Computed values

When LiBSe2 (I-42d) is calculated with M08-HX, the calculated smallest direct gap is 4.572 eV.